| formula | symmetry | functional | formation energy [eV per atom] |
|---|---|---|---|
| ScThS3 | Cmcm | r2SCAN+rVV10 | -2.27 |
| cubic CePdZnIn | No. 216 | DFT-PBE | -0.52 |
| orthorhombic K3PO2S2 | No. 36 | r2SCAN+rVV10 | -1.77 |
| monoclinic LiCuAs2 | No. 14 | DFT-r2SCAN | -0.20 |
| hexagonal HfSe | No. 194 | DFT-PBE | -1.06 |
| BaZnSe2 | Cmc21 | DFT-r2SCAN | -1.58 |
| trigonal Tm2PtO2Se2Cl2 | No. 164 | vdW-DF-cx | -2.33 |
| tetragonal SrSb2Te | No. 123 | DFT-PBEsol | -0.54 |
| hexagonal Ba3SiO | No. 176 | DFT-HSE06 | -1.24 |
| orthorhombic Ba2In13BiTe2 | No. 63 | r2SCAN+rVV10 | -0.43 |
| NaLaNi3As3O | P4/nmm | DFT-r2SCAN | -1.13 |
| Sc3AlN | Pm-3m | DFT-PBEsol | -1.16 |
| tetragonal SrGa2Al2 | No. 139 | r2SCAN+rVV10 | -0.44 |
| NaBiSn2Te4 | C2/m | DFT-r2SCAN | -0.45 |
| LuSI | Pmmn | DFT-r2SCAN | -2.01 |
| clinopyroxene CaZnGe2O6 | C2/c | DFT-HSE06 | -2.03 |
| hexagonal BaCuGe | No. 194 | DFT-r2SCAN | -0.41 |
| Li2HF | Pmc21 | DFT-r2SCAN | -1.77 |
| rhombohedral RbCrSe2 | No. 166 | r2SCAN+rVV10 | -1.10 |
| tetragonal BaScO2F | No. 123 | DFT-r2SCAN | -3.71 |
| tetragonal LiPbSb | No. 131 | DFT-r2SCAN | -0.27 |
| RbBaScBr6 | P21 | r2SCAN+rVV10 | -2.19 |
| ZnB2O4 | Ibam | r2SCAN+rVV10 | -2.29 |
| tetragonal Cs2ZnInCl5 | No. 140 | r2SCAN+rVV10 | -1.75 |